[rev-vdW-DF2] In4Bi2SeS (I-4m2): density of states within about 0.2 eV of the Fermi level = 0.320 states/eV per atom